First-principles data

We ran r²SCAN on Cd_Au (7-fold site) in Bi2SnAu2 in P-1 (substituted fraction x = 1/12) and found that its density of electronic states g(E) within roughly 0.4 eV on either side of the Fermi level is 0.433 states/eV per atom. We ran LDA on Ir4MnCa2P3 in P-4m2 (remark: not the ground state) and found that its density of electronic states g(E) within roughly 0.4 eV on either side of the Fermi level is 0.568 states/eV per atom, its near-E_F spin polarization is -2.37 % and its maximum site-projected spin moment is 2.557 μ_B. When Cu_Sc in rock-salt ScS in Fm-3m (substituted fraction x = 1/16) is calculated with r²SCAN, the density of electronic states g(E) within roughly 0.4 eV on either side of the Fermi level is 0.491 states/eV per atom. We ran GGA-PBEsol on Al3Ru2 in I4/mmm and found that its density of electronic states g(E) within roughly 0.4 eV on either side of the Fermi level is 0.353 states/eV per atom. We ran r²SCAN on CdZn2CuTi2MgSi2 in Amm2 and found that its density of electronic states g(E) within roughly 0.4 eV on either side of the Fermi level is 0.492 states/eV per atom and its mixing enthalpy with respect to Amm2 Mg3CuZn2CdSi2 and Amm2 Ti3CuZn2CdSi2 is -24.28 meV atom⁻¹. When Sc_Ta in Ta4Zr in I4/m (substituted fraction x = 1/20) is calculated with GGA-PBEsol, the density of electronic states g(E) within roughly 0.4 eV on either side of the Fermi level is 1.340 states/eV per atom. When Ag_Co (next to 8 Fe and 4 Pt) in Ni3Pt4Co3Fe6 in Cmmm (substituted fraction x = 1/6) is calculated with r²SCAN, the density of electronic states g(E) within roughly 0.4 eV on either side of the Fermi level is 0.562 states/eV per atom, the near-E_F spin polarization is -57.11 %, the total spin magnetic moment of the cell is 53.97 μ_B and the maximum site-projected spin moment is 3.250 μ_B. We ran BLYP on Zn8IrMg3 in Cm and found that its density of electronic states g(E) within roughly 0.4 eV on either side of the Fermi level is 0.222 states/eV per atom. We ran HSE on SrLa5Ag6 in Cmmm and found that its density of electronic states g(E) within roughly 0.4 eV on either side of the Fermi level is 0.719 states/eV per atom. When Br_O in magnetite (Fe3O4) (substituted fraction x = 1/16) is calculated with HSE, the density of electronic states g(E) within roughly 0.4 eV on either side of the Fermi level is 0.107 states/eV per atom, the near-E_F spin polarization is -100 %, the total spin magnetic moment of the cell is 55 μ_B and the maximum site-projected spin moment is 4.156 μ_B. When ZrY5Sb6 in C2/m is calculated with rev-vdW-DF2, the density of electronic states g(E) within roughly 0.4 eV on either side of the Fermi level is 0.289 states/eV per atom. When neutral v_N (next to 3 Sc and 3 Zr) in Sn2ZrSc3N2 in P3m1 (32-atom supercell) is calculated with LDA, the density of electronic states g(E) within roughly 0.4 eV on either side of the Fermi level is 0.444 states/eV per atom. We ran LDA on Ti2Ge in P4/nmm and found that its density of electronic states g(E) within roughly 0.4 eV on either side of the Fermi level is 0.915 states/eV per atom. We ran LDA on Co3AgCu3 in P63mc and found that its density of electronic states g(E) within roughly 0.4 eV on either side of the Fermi level is 0.746 states/eV per atom, its near-E_F spin polarization is -54.09 % and its maximum site-projected spin moment is 1.645 μ_B. When In3La12Mg in P4/mmm is calculated with HISS, the density of electronic states g(E) within roughly 0.4 eV on either side of the Fermi level is 1.049 states/eV per atom. We ran HISS on Sn4In2PdSr2 in I4/mmm and found that its density of electronic states g(E) within roughly 0.4 eV on either side of the Fermi level is 0.416 states/eV per atom. We ran HSE on neutral v_Si (site 2 of 2) in MoTa2Si2C5 in P3m1 (40-atom supercell) and found that its density of electronic states g(E) within roughly 0.4 eV on either side of the Fermi level is 0.340 states/eV per atom. We ran HSE on neutral N_i in Mo4V5 in I4/mmm (27-atom supercell) and found that its density of electronic states g(E) within roughly 0.4 eV on either side of the Fermi level is 0.641 states/eV per atom. We ran LDA on neutral v_Ti (site 2 of 3) in Ti5N2 in P-1 (28-atom supercell) and found that its density of electronic states g(E) within roughly 0.4 eV on either side of the Fermi level is 0.800 states/eV per atom. When G-phase Al16Ni7Ti6 is calculated with HSE12, the density of electronic states g(E) within roughly 0.4 eV on either side of the Fermi level is 0.240 states/eV per atom. We ran GGA-PBEsol on Ca2RhPt3 in R-3m and found that its density of electronic states g(E) within roughly 0.4 eV on either side of the Fermi level is 0.527 states/eV per atom. When V substituting for Co in Co2B in I4/mcm (1 in 16) is calculated with GGA-PBEsol, the density of electronic states g(E) within roughly 0.4 eV on either side of the Fermi level is 1.018 states/eV per atom, the near-E_F spin polarization is -37.42 %, the total spin magnetic moment of the cell is 11.54 μ_B and the maximum site-projected spin moment is 1.276 μ_B. When Ni3Cu3S8 in R-3m is calculated with r2SCAN+rVV10, the density of electronic states g(E) within roughly 0.4 eV on either side of the Fermi level is 0.621 states/eV per atom. When Fe_Co in CoHf2Ge2 in Cmmm (substituted fraction x = 1/6) is calculated with HSE, the density of electronic states g(E) within roughly 0.4 eV on either side of the Fermi level is 0.221 states/eV per atom, the near-E_F spin polarization is 14.11 %, the total spin magnetic moment of the cell is 11.46 μ_B and the maximum site-projected spin moment is 2.788 μ_B.